First-principles data

Crystal & Symmetry & Method & Remark & Photon energy at which the direct absorption coefficient reaches 1 μm⁻¹ [eV] & Calculated absorption threshold measured from the band-gap energy [eV] & Photon energy at which the direct absorption coefficient reaches 10 μm⁻¹ [eV] & Direct-transition absorption coefficient α(589 nm) [per μm] & Limiting efficiency of a 0.5-micrometre-thick solar cell based on the direct absorption spectrum [%] \\
\hline
monoclinic GeOF$_2$ & C2/m, no. 12 & r²SCAN+rVV10 shifted to the HSE06 gap & - & 6.31 & 0.19 & 7.12 & 0.00 & 0.0 \\
tetragonal CsTiF$_4$ & P4/nmm, no. 129 & r²SCAN+U shifted to the HSE06 gap & - & 5.36 & 1.83 & 5.39 & 0.00 & 0.0 \\
triclinic Lu$_4$Zr$_3$O$_{12}$ & P1, no. 1 & r²SCAN shifted to the HSE06 gap & - & 6.07 & 0.11 & 6.14 & 0.00 & 0.0 \\
Sr2CoO3Cl & P21/m & r²SCAN+U shifted to the HSE06 gap & - & 2.92 & 0.04 & 2.98 & 0.00 & 5.5 \\
monoclinic Na$_3$TmI$_6$ & C2, no. 5 & r²SCAN+rVV10 shifted to the HSE06 gap & 4f levels left out & 4.66 & 0.22 & 4.80 & 0.00 & 0.0 \\
monoclinic CsLiYBr$_5$ & C2/c, no. 15 & r²SCAN+rVV10 shifted to the HSE06 gap & - & 5.41 & 0.19 & 5.61 & 0.00 & 0.0 \\
Sr2InUO6 & P21/c & r²SCAN+U shifted to the HSE06 gap & - & 5.45 & 1.55 & 5.78 & 0.00 & 0.0 \\
orthorhombic GaF$_3$ (gallium trifluoride) & Cmcm, no. 63 & r²SCAN shifted to the HSE06 gap & - & 8.14 & 0.42 & 8.55 & 0.00 & 0.0 \\
monoclinic PbLa$_2$Br$_8$ & C2/m, no. 12 & r²SCAN+rVV10 shifted to the HSE06 gap & - & 3.99 & 0.28 & 4.16 & 0.00 & 0.1 \\
triclinic C$_{14}$H$_{13}$NO$_5$ & P$\bar{1}$, no. 2 & r²SCAN+rVV10 shifted to the HSE06 gap & - & 3.67 & 0.02 & 3.81 & 0.00 & 0.6 \\
orthorhombic Cu$_2$ZrF$_8$ & I222, no. 23 & r²SCAN shifted to the HSE06 gap & - & 5.49 & 0.05 & 5.95 & 0.00 & 0.0 \\
monoclinic Rb$_2$Tm$_2$ZrS$_6$ & C2/m, no. 12 & r²SCAN+rVV10 shifted to the HSE06 gap & 4f levels left out & 3.41 & 0.64 & 3.57 & 0.00 & 1.4 \\